amorphous HfO2 with 6.7 OH/nm², trimethylgallium adsorbed on a full inhibitor layer of aniline (bound by aniline + OH* → C6H6N* + H2O; 4.2 per nm²), less one molecule per cell,, 1.19 nm² cell, gas at 10 Pa
functional: transition-state theory on HSE06-D3(BJ)//r²SCAN+rVV10
remark: not checked against measurements; one patch of a glass that a learned potential made; with estimated vibrations
base-10 logarithm of the equilibrium fractional coverage of the intact adsorbate at 250 °C, without reactions: -5.5

TiN(111) having a complete layer of O at the next N positions with H on one O in three, as against amorphous HfO2 with 6.7 OH/nm², initial uptake of tetrakis(tert-butoxo)hafnium with no inhibitor, precursor at 10 Pa
functional: transition-state theory on rev-vdW-DF2//r²SCAN+rVV10 (no better than guessing on published processes)
remark: this method missed its lab check on sticking probabilities; first steps on ideal surfaces, not a film's selectivity; one patch of a glass that a learned potential made; this approach missed its lab check on selectivity
log₁₀ of the uptake-rate ratio of oxidized TiN to HfO2 at 150 °C: -0.1
log₁₀ of the uptake-rate ratio of oxidized TiN to HfO2 at 250 °C: -1.8
log₁₀ of the uptake-rate ratio of oxidized TiN to HfO2 at 350 °C: -3.3

bare W(110) slab, reaction MoCp2H2 → C10H11Mo* + H* (by C-H scission; MoCp2H2 = bis(cyclopentadienyl)dihydridomolybdenum) at a full inhibitor layer of butanethiol (bound by BuSH → C4H9S* + ½ H2; 6.1 per nm²), less one molecule per cell,, 1.48 nm² cell
functional: r²SCAN+rVV10
remark: not checked against measurements; an unconfirmed saddle; the inhibitors move aside, over an unknown barrier; the reference layer relaxed to a lower form
apparent barrier (transition state vs. separated reactants): 0.56 eV
activation barrier from the adsorbed state: 1.13 eV

amorphous TiO2 with 4.1 OH/nm², reaction Ru(acac)2(CO)2 → RuC12H14O6* (in which its C bonds to the surface's O; Ru(acac)2(CO)2 = bis(acetylacetonato)dicarbonylruthenium), 1.46 nm² cell, gas at 10 Pa
functional: transition-state theory on optB88-vdW//r²SCAN+rVV10
remark: r2SCAN+rVV10 missed its lab check on sticking probabilities; a lower, reacted state exists; one patch of a glass that a learned potential made; with estimated vibrations
decadic logarithm of the rate coefficient in s⁻¹ for reaction out of the adsorbed state at 250 °C: 2.7

Si0.5Ge0.5(100) terminated with OH on the Si atom and H on the Ge atom of every dimer, on alternate sides of the row, reaction Ge-H* + Hf(NMe2)4 → Ge-Hf(NMe2)3* + HNMe2 (Hf(NMe2)4 = tetrakis(dimethylamido)hafnium), 1.22 nm² cell
functional: ωB97M-V//r²SCAN+rVV10
remark: not checked against measurements; one random arrangement of the alloy
reaction energy before product desorption, relative to the separated reactants: -1.50 eV
E(separated products) − E(separated reactants): -0.49 eV
annealed-surface reaction energy, separated reactants to separated products: -0.63 eV
by-product desorption energy: 1.01 eV

bare Mo(110) slab, H2 adsorbed on a full inhibitor layer of 2,2,6,6-tetramethyl-3,5-heptanedione (enol) (bound by Hthd → C11H19O2* + ½ H2; 1.3 per nm²), 1.54 nm² cell
functional: RPBE//r²SCAN+rVV10
remark: r2SCAN+rVV10 missed its lab check on layers' densities and losses; a bond of the adsorbed molecule is much longer than in the gas
molecular adsorption energy (negative if bound): -0.12 eV

TiN (100), bare, reaction [C6H5O3P]H* + Ru(EtCp)2 → [C6H5O3P]Ru(EtCp)* + EtCpH (Ru(EtCp)2 = bis(ethylcyclopentadienyl)ruthenium) at a full inhibitor layer of phenylphosphonic acid (bound by PhPO3H2 → PC6H6O3* + ½ H2; 4.5 per nm²), 1.78 nm² cell
functional: rev-vdW-DF2//r²SCAN+rVV10
remark: not checked against measurements; from a constrained structure, not a true saddle; its electronic state is in doubt
activation barrier from the adsorbed state: 7.33 eV

amorphous Al2O3 with 7.2 OH/nm², MoOF4 adsorbed on a full inhibitor layer of acetic acid (bound by AcOH + OH* → C2H3O2* + H2O; 5.4 per nm²), 1.11 nm² cell
functional: optB88-vdW//r²SCAN+rVV10
remark: not checked against measurements; one patch of a glass that a learned potential made; the reference layer relaxed to a lower form; the slab has a lower form
molecular adsorption energy (negative if bound): -1.14 eV

bare Cu(111) slab, reaction C2F3O2* + H2O → CF3COOH + OH* at a full inhibitor layer of CF3COOH (bound by CF3COOH → C2O2F3* + ½ H2; 6.1 per nm²), 1.48 nm² cell, gas at 10 Pa
functional: transition-state theory on r²SCAN+rVV10
remark: this method missed its lab check on layers' densities and losses; includes a rearrangement of the surface
Arrhenius activation energy E_a with the adsorbed state as initial state, T = 250 °C: 0.76 eV
log10 of the forward prefactor in s⁻¹ at 250 °C, with the adsorbed state as the initial state: 13.2
decadic logarithm of the rate coefficient in s⁻¹ for reaction out of the adsorbed state at 250 °C: 5.8

methylated amorphous SiO2 (a model of SiOCH), with 2.8 Si-CH3 and 1.4 OH per nm², reaction O-H* + Co(iPr-amd)2 → O-Co(iPr-amd)* + HiPr-amd (Co(iPr-amd)2 = bis(N,N'-diisopropylacetamidinato)cobalt) at a full inhibitor layer of (dimethylamino)trimethylsilane (bound by SiMe3(NMe2) + H* → SiC3H9* + C2H7N; 0.7 per nm²), 1.45 nm² cell
functional: HSE06-D3(BJ)//r²SCAN+rVV10
remark: not checked against measurements; one patch of a glass that a learned potential made; the slab may have a lower form
E(separated products) − E(separated reactants): 0.34 eV

bare CoSi2(111), ending in a Si-Co-Si trilayer versus amorphous SiO2 with 4.1 OH per nm², initial uptake of Mo(CO)6 with no inhibitor, precursor at 10 Pa
functional: transition-state theory on rev-vdW-DF2//r²SCAN+rVV10 (no better than guessing on published processes)
remark: this method missed its lab check on sticking probabilities; first steps on ideal surfaces, not a film's selectivity; one patch of a glass that a learned potential made; the limits are for a further step that takes 1 s or no time; the slab has a lower form; this approach missed its lab check on selectivity; uptake on CoSi2(111) is rough
lower-bound estimate of the decadic logarithm of the uptake-rate ratio of CoSi2(111) to SiO2 at 150 °C: 5.7
lower-bound estimate of the decadic logarithm of the uptake-rate ratio of CoSi2(111) to SiO2 at 250 °C: 1.7
lower-bound estimate of the decadic logarithm of the uptake-rate ratio of CoSi2(111) to SiO2 at 350 °C: -1.1
log10(r_CoSi2(111)/r_SiO2) upper bound (150 °C): 6.9
log10(r_CoSi2(111)/r_SiO2) upper bound (250 °C): 4.9
log10(r_CoSi2(111)/r_SiO2) upper bound (350 °C): 3.6

bare Ru(0001) slab, reaction [C5H14NSi]* + TiBr4 → Br* + [C5H14NSi]TiBr3* at a full inhibitor layer of (dimethylamino)trimethylsilane (bound by SiMe3(NMe2) → SiC5H14N* + ½ H2; 1.9 per nm²), 1.57 nm² cell, gas at 10 Pa
functional: transition-state theory on optB88-vdW//r²SCAN+rVV10
remark: not checked against measurements; from a constrained structure, not a true saddle; the adsorbed precursor is ionized, so this holds only at about one per cell; the product can fall back, so it assumes a further step that takes 1 s; the rate leaves out the wait in a deeper state, so may be far too fast; the top may be a constrained point on the way into the layer; with estimated vibrations
log10(net TOF / s⁻¹) at 250 °C, without competing reactions: -5.2
log10(net TOF / s⁻¹) at 400 °C, without competing reactions: -7.0
log10(net TOF / s⁻¹) at 550 °C, without competing reactions: -8.1

amorphous WO3, OH coverage 4.1 nm⁻² (native WOx model), reaction O-H* + MoO2Cl2 → O-MoO2Cl* + HCl at a full inhibitor layer of butylphosphonic acid (bound by BuPO3H2 + OH* → PC4H10O3* + H2O; 1.4 per nm²), 1.46 nm² cell
functional: r²SCAN+rVV10
remark: an unconfirmed saddle; one patch of a glass that a learned potential made
q_B(reacting H, TS) from Bader charge analysis: 0.44 e
q_B(reacting Mo, TS) from Bader charge analysis: 2.61 e
q_B(reacting Cl, TS) from Bader charge analysis: -0.47 e

wurtzite CoO(0001) with 5.7 bridging OH per nm² (a model of cobalt's native oxide), reaction MoO2Cl2 → MoO2Cl2* (between the inhibitors) at a full inhibitor layer of 3-hexyne (bound by hexyne + H* → C6H11*; 2.8 per nm²), less one molecule per cell,, 1.40 nm² cell, gas at 10 Pa
functional: transition-state theory on r²SCAN+rVV10
remark: not checked against measurements; a lower path may exist; a surface atom is drawn up, over an unknown barrier; from a constrained structure, not a true saddle; the reference layer relaxed to a lower form; the top may be a constrained point on the way into the layer; with estimated vibrations
log10 of the forward prefactor in s⁻¹ at 400 °C, with the adsorbed state as the initial state: 13.6
decadic logarithm of the rate coefficient in s⁻¹ for reaction out of the adsorbed state at 400 °C: -2.5

pristine cubic TaN(100), distorted, aniline adsorbed, 1.54 nm² cell
functional: r²SCAN+rVV10
remark: a structure isn't fully relaxed; the ideal slab's distortion is peculiar to this cell
change in the surface-normal dipole moment per cell on adsorption, positive if its positive end is on the vacuum side: 0.16 e Å
work-function shift on adsorption: -0.21 eV
ZPE correction to E_ads: -0.04 eV
harmonic-limit adsorption entropy at 250 °C, 1 bar: -209 J/(mol K)

amorphous MoO3 slab with a surface OH density of 4.1 per nm², modeling the native oxide on molybdenum, reaction O-H* + MoO2Cl2 → O-MoO2Cl* + HCl at a full inhibitor layer of ethanol (bound by EtOH + OH* → C2H5O* + H2O; 3.4 per nm²), 1.46 nm² cell, gas at 10 Pa
functional: transition-state theory on ωB97M-V//r²SCAN+rVV10
remark: not checked against measurements; from a constrained structure, not a true saddle; one patch of a glass that a learned potential made; the separated products may be too high; with estimated vibrations
log10(net TOF / s⁻¹) at 250 °C, without competing reactions: -4.6
log10(net TOF / s⁻¹) at 400 °C, without competing reactions: -3.8
log10(net TOF / s⁻¹) at 550 °C, without competing reactions: -3.3